Computed values

Compound & Symmetry & Case & expt. & Method & Result \\
\hline
CaPtH4 & Immm & (110) surface, 12.0 Å film & - & HSE06 hybrid DFT & theoretical band-gap energy 2.48 eV \\
SrMg2CrN4 & Pmn21 & S substituting for N (site 1 of 3), 1 in 16 & - & DFT-LDA & net μ$_{spin}$ per cell 1 Bohr magnetons; largest atomic spin magnetic moment 0.559 Bohr magnetons \\
ScPd & Cmcm & (001) face, film thickness 8.9 Å & - & HSE06 hybrid DFT & mean density of states in a window of roughly ±0.2 eV centred on E$_F$ 0.624 states/eV per atom \\
Ca$_2$MnI$_6$ & - & Ag-for-Mn substitution in a sheet, substituted fraction x = 1/4 & - & DFT (PBEsol) & WF 5.91 eV \\
NbNiAl$_2$ & P4/mmm & (110) face, film thickness 4.0 Å & - & HSE06 hybrid DFT & WF 4.42 eV \\
NaLiS & P4/nmm & Pb-for-Na substitution, 25% Pb substitution & - & r2SCAN meta-GGA & cell length a 4.031 Å; c-axis length 6.992 Å; ⟨d⟩ from the doped site to its 9 NNs 3.056 Å; relative change in mean atomic volume 8.704 % \\
trirutile WV$_2$O$_6$ & - & Ir-for-vanadium substitution, substituted fraction x = 1/8 & - & vdW-DF2 & mean density of states in a window of roughly ±0.4 eV centred on E$_F$ 0.420 states/eV per atom; degree of spin polarisation around E$_F$ 81.47 %; net μ$_{spin}$ per cell 13.8 Bohr magnetons; largest atomic spin magnetic moment 1.742 Bohr magnetons \\
Ca$_2$Pd$_4$InSn & - & slab cut parallel to the (10$\bar{1}$0) plane, thickness ≈ 8 Å, Eu substituted for the outermost Ca & - & DFT (PBEsol) & mean density of states in a window of roughly ±0.2 eV centred on E$_F$ 1.162 states/eV per atom; degree of spin polarisation around E$_F$ 57.96 %; largest atomic spin magnetic moment 6.833 Bohr magnetons \\
Pt$_2$Ni$_3$Sn$_4$ & P3m1 & (11$\bar{2}$0) face, film thickness 8.3 Å & - & r2SCAN meta-GGA & WF 4.62 eV \\
La$_2$Rh$_3$Au & R$\bar{3}$m & Cu-for-Rh substitution, substituted fraction x = 1/12 & - & r2SCAN+SOC & mean density of states in a window of roughly ±0.4 eV centred on E$_F$ 0.614 states/eV per atom \\
Ti$_2$MoRu & P4/mmm & neutral vacancy on the Ti sublattice, 32-atom supercell & - & r2SCAN meta-GGA & average displacement of first-nearest-neighbor atoms away from the defect site -0.044 Å; maximum atomic displacement in the host lattice 0.276 Å \\
Fe$_2$Co$_3$Ni$_4$ & C2/m & - & - & TM & theoretical band-gap energy 0.00 eV \\
Cs$_2$Al$_2$P$_2$S & C2/m & - & - & DFT (PBEsol) & cell volume per atom 27.1 Å³ per atom \\
Ir3Si & I4/mcm & - & a = 5.22, c = 7.95 Å (U3Si type) & r2SCAN meta-GGA & cell length a 5.244 Å; c-axis length 7.978 Å \\
Co$_2$WSi$_2$ & Fmmm & - & - & r2SCAN meta-GGA & elastic-constant Debye temperature T$_D$ 457.8 K \\
Y$_2$RhZn$_6$ & P$\bar{3}$m1 & (11$\bar{2}$0) face, film thickness 5.6 Å & - & DFT (PBEsol) & mean density of states in a window of roughly ±0.2 eV centred on E$_F$ 0.645 states/eV per atom \\
NiCu$_2$In & P4/mmm & neutral antisite Cu on the Ni sublattice, 32-atom supercell & - & HSE06 hybrid DFT & mean density of states in a window of roughly ±0.4 eV centred on E$_F$ 0.330 states/eV per atom \\
α-SnO & P4/nmm & Fe-for-Sn substitution, substituted fraction x = 1/16 & - & vdW-DF-cx & mean density of states in a window of roughly ±0.4 eV centred on E$_F$ 0.082 states/eV per atom; degree of spin polarisation around E$_F$ -43.88 %; net μ$_{spin}$ per cell 4.002 Bohr magnetons; largest atomic spin magnetic moment 3.504 Bohr magnetons \\
Li$_2$MnTeO$_6$ & C2 & (100) face, film thickness 9.5 Å & - & DFT (PBEsol) & CBM depth below vacuum 5.93 eV \\
Be$_2$SnGeAs$_4$ & I$\bar{4}$ & - & - & DFT-LDA & theoretical widest gap in the density of states around E$_F$ 0.598 eV; theoretical highest occupied to lowest unoccupied eigenvalue gap 0.598 eV \\
AgBi$_3$O$_4$Br$_2$ & Amm2 & (110) face, film thickness 3.9 Å & - & DFT (PBEsol) & CBM depth below vacuum 3.88 eV \\
Ca5AuZn4 & P4/mmm & - & - & vdW-DF-C09 & mean density of states in a window of roughly ±0.4 eV centred on E$_F$ 0.657 states/eV per atom; Voigt–Reuss–Hill shear modulus 24.42 GPa; Hill-averaged Young's modulus 61.89 GPa; C$_{11}$ 62.18 GPa; C$_{12}$ 37.40 GPa; C$_{13}$ 35.53 GPa \\
MgScGa & P6$_3$/mmc & neutral vacancy on the Ga sublattice, 36-atom supercell & - & r2SCAN meta-GGA & mean density of states in a window of roughly ±0.4 eV centred on E$_F$ 0.387 states/eV per atom \\
Pb4SnSe2Te3 & Imm2 & (010) surface, 12.6 Å film & - & DFT (PBEsol) & surface energy σ 0.18 J/m² \\